Computed values

At the r²SCAN+rVV10 level, SnGe2S6 (Fdd2, orthorhombic) shows an enthalpy of formation of -0.40 eV atom⁻¹.
According to r2SCAN, CsTb7Ni4Cu12Si14Sb2 (P4mm, tetragonal) has a G of 57 GPa and a modulus of elasticity of 142 GPa.
At the r2SCAN level, KLa2CuMo4O16 (P1, triclinic) shows a G of 25 GPa and a modulus of elasticity of 64 GPa.
According to r2SCAN, Fe2RuRh3Sn2 (Pn-3m, cubic) has a calculated E_g of 0.00 eV.
According to HSE06 with spin-orbit coupling, LiSc2Zr3Pt4AuPb2Sn3 (I-4m2, tetragonal) has a difference between the direct and fundamental band gaps (HSE06+SOC) of 0.00 eV and a SOC-induced band gap narrowing (HSE06) of 0.14 eV.
According to r2SCAN, HfW3N6 (P63/mcm, hexagonal) has a crystallographic density D_x of 11.47 g/cm3, a formation energy ΔE_cp relative to the most competing phases of 73 meV per atom, an atomization energy per atom of 6.74 eV atom⁻¹ and a DOS(E_F) of 0.14 per eV per atom.
According to r2SCAN, V_O (q = 0) in MgZn4Al6TiO16 (R-3m, rhombohedral) (O-rich) has an E_f of 5.89 eV.
At the r2SCAN level, interstitial H in GaAlN2 (Pna21) shows a total magnetic moment of the cell with one extra H atom relative to the pristine cell of 1 μ_B.
According to r2SCAN, the (001) surface of Pt5Sn2 (P4/mmm) has a γ_surf of 1.55 J m-2.
At the r²SCAN+rVV10 level, Ag12Cd5AlSn5MoTe12Se12 (C2) shows a crystallographic density D_x of 5.87 g/cm3, a formation energy ΔE_cp relative to the most competing phases of 111 meV per atom and an atomization energy per atom of 3.07 eV atom⁻¹.
At the r2SCAN level, Sc2Ni12Ge7 (P-6, hexagonal) shows a calculated E_g of 0.00 eV.
At the r2SCAN level, Sc4Pt3Sn (P4/mmm, tetragonal) shows an enthalpy of formation of -1.09 eV atom⁻¹.
According to a learned potential, harmonic, on a structure that the potential relaxed and DFT didn't, LiBa2LuO2H4 (P4/mmm, tetragonal) has a lowest Γ-point optical phonon frequency from a machine-learned potential (negative if imaginary) of 66 1/cm, a highest Γ-point phonon frequency without LO-TO splitting (machine-learning potential) of 1478 1/cm, a lowest phonon frequency at cell-doubling wavevectors from a machine-learning potential (negative if imaginary) of -115 1/cm, a wavenumber of the largest imaginary mode from a machine-learned force field (written as negative, 0 if absent) of -115 1/cm and a highest phonon wavenumber calculated with a machine-learning force field of 1480 1/cm.
At the r2SCAN level, CuTaS3 (Pnma) shows a crystallographic density D_x of 5.68 g/cm3, a formation energy ΔE_cp relative to the most competing phases of -42 meV per atom and an atomization energy per atom of 5.06 eV atom⁻¹.
At the HSE06 level, LuScN2 (R-3m, rhombohedral) shows a calculated smallest direct band-gap energy E_g,dir of 1.75 eV and a calculated fundamental gap including spin–orbit effects of 0.81 eV.
According to r²SCAN+rVV10, U2V2O9(SeO4)2 (P-1, triclinic) has a crystallographic density D_x of 4.87 g/cm3, a formation energy ΔE_cp relative to the most competing phases of 37 meV per atom and an atomization energy per atom of 5.39 eV atom⁻¹.